DFT results

Within optB88-vdW//r2SCAN+rVV10, the reaction [C2H3O2]* + Ru(acac)3 → acac* + [C2H3O2]Ru(acac)2 (Ru(acac)3 = tris(acetylacetonato)ruthenium) at a full inhibitor layer of acetic acid (bound by AcOH + OH* → C2H3O2* + H2O; 3.4 per nm²) on a-SiO₂ with an OH site density of 4.1 sites/nm² (1.45 nm² surface unit cell) (remark: not checked against measurements; crowded by its periodic images; from a constrained structure, not a true saddle; one patch of a glass that a learned potential made; the slab has a lower form) is found to have an activation barrier (from the adsorbed state) of 2.42 eV.
The reaction SiH2Cl* → SiH2* + Cl* (further dissociation; following SiH2Cl2 → SiH2Cl* + Cl*; the grafted Si is bonded to two Ir of the surface) on clean Ir(111) (surface cell area 1.02 nm²) was studied in rev-vdW-DF2//r2SCAN+rVV10 (remark: not checked against measurements; a ligand had already left the adsorbed group, unlike in the equation; the starting fragment isn't quite the equation's), where its activation barrier equals 0.18 eV and its reverse barrier equals 0.13 eV.
The reaction C3H8(g) → CH(CH3)2* + H* (dissociative adsorption) at two neighbouring top atoms (bare Si and bare Si) on otherwise H-covered 4H-SiC(0001) (0.98 nm² cell) was studied in HSE06-D3(BJ)//r2SCAN+rVV10 (remark: r2SCAN+rVV10 missed its lab check on barriers; a higher saddle may lie on the way; a spin crossing wasn't calculated), where its activation barrier (from the adsorbed state) equals 0.73 eV, its reverse barrier equals 3.04 eV and its overall barrier (largest rise from any state to a later one) equals 0.73 eV.
The reaction SnH2* → Sn* + H2(g) (elimination from an adsorbed fragment; the group's H leaves with one of its own H atoms) bridging neighbouring atoms of two dimers in one row (Si and Si) on otherwise H-passivated Si(001)-(2 × 1) surface (2.36 nm² surface cell) was studied in HSE06-D3(BJ)//r2SCAN+rVV10 with a ωB97M-V cluster correction (remark: not checked against measurements), where its activation barrier equals 1.84 eV and its reverse barrier (from the adsorbed products) equals 1.30 eV.
Within RPBE//r2SCAN+rVV10, the reaction toluidine → C7H8N* + H* (by N-H scission; toluidine = p-toluidine) on bare W(110) (1.13 nm² cell) (remark: r2SCAN+rVV10 missed its lab check on barriers) is found to have an activation barrier (from the adsorbed state) of 0.84 eV and a transition-state energy (relative to the separated reactants) of -0.41 eV.
The etch step (*Ge)GeF3 + HF(g) + H2O(g) → *GeH + GeF4(g) + H2O(g) (HF breaking the last Ge-Ge back bond, with H2O as the proton's relay; once the site has reacted with 2 HF) on Ge(100)-(2×1):H with one H per dimer atom (1.28 nm² supercell) was studied in HSE06-D3(BJ)//r2SCAN+rVV10 with a ωB97M-V cluster correction (remark: r2SCAN+rVV10 missed its lab check on barriers), where its activation barrier (from the adsorbed state) equals 2.56 eV and its transition-state energy (relative to the separated reactants) equals 1.66 eV.
Within ωB97M-V//r2SCAN+rVV10, the reaction GeH4 → GeH3* + H* on a-Al₂O₃ with an OH site density of 7.2 sites/nm² (1.11 nm² surface unit cell) (remark: r2SCAN+rVV10 missed its lab check on barriers; includes a surface proton's move; one patch of a glass that a learned potential made; the slab has a lower form) is found to have an activation barrier (from the adsorbed state) of 1.54 eV.
The reaction [C4H9S]* + Mo(C6H6)2 → [C4H9S]Mo(C6H6)* + C6H6 at a full inhibitor layer of butanethiol (bound by BuSH → C4H9S* + ½ H2; 5.9 per nm²), less one molecule per cell, on bare Mo(110) (1.54 nm² cell) was studied in rev-vdW-DF2//r2SCAN+rVV10 (remark: not checked against measurements; from a constrained structure, not a true saddle; its electronic state is in doubt), where its activation barrier (from the adsorbed state) equals 5.59 eV.
The reaction P (second layer) + Si (top layer) → P (top layer) + Si (second layer) (direct exchange between the top two layers; the two bonded atoms swap places directly, with no adatom or vacancy to help) on clean Si(001)-(2×1) under +1.5% biaxial strain (surface cell area 2.44 nm²) was studied in rev-vdW-DF2//r2SCAN+rVV10 (remark: not checked against measurements; a bare dimer is flat rather than buckled in some state; a higher saddle may lie on the way; its electronic state is in doubt; on this stretched face a flat dimer may be lower), where its activation barrier equals 1.36 eV, its reverse barrier equals 1.92 eV and its overall barrier (largest rise from any state to a later one) equals 1.41 eV.
Within RPBE//r2SCAN+rVV10, the reaction O-BCl2* + H2O → O-BCl(OH)* + HCl (co-reactant's ligand exchange; following O-H* + BCl3 → O-BCl2* + HCl; the grafted B is bonded to one O and one OH of the surface) on amorphous InGaZnO4 with 6.9 OH per nm² (1.16 nm² cell) (remark: r2SCAN+rVV10 missed its lab check on barriers; one patch of a glass that a learned potential made; the barrier may be largely the molecule's release from another site; the saddle covers only part of the step; the saddle may be that of another motion) is found to have an activation barrier (from the adsorbed state) of 0.34 eV, a transition-state energy (relative to the separated reactants) of -0.01 eV and an overall barrier (largest rise from any state to a later one, desorption included) of 0.56 eV.
The reaction MoO2Cl2 → MoO2Cl* + Cl* (dissociative adsorption) on clean w-ZnO(101̄0) (surface cell area 1.34 nm²) was studied in HSE06-D3(BJ)//r2SCAN+rVV10 (remark: r2SCAN+rVV10 missed its lab check on barriers; a lower path may exist), where its activation barrier (from the adsorbed state) equals 0.30 eV, its transition-state energy (relative to the separated reactants) equals -2.34 eV and its reverse barrier equals 0.76 eV.
The reaction Mo(MeCp)(CO)2(NO) → Mo(MeCp)(CO)(NO)* + CO (Mo(MeCp)(CO)2(NO) = dicarbonyl(methylcyclopentadienyl)(nitrosyl)molybdenum) on hydroxylated monoclinic ZrO2(-111), with 4.5 bridging OH per nm² (1.33 nm² cell) was studied in optB88-vdW//r2SCAN+rVV10 (remark: r2SCAN+rVV10 missed its lab check on barriers; a lower path may exist), where its activation barrier (from the adsorbed state) equals 0.97 eV and its transition-state energy (relative to the separated reactants) equals -0.11 eV.